ordered WS1.5Se0.5 (space group P-6m2, hexagonal), P-6m2 order with 15% unlike pairs by rev-vdW-DF2 => mean atomic volume 18.7 Å^3/atom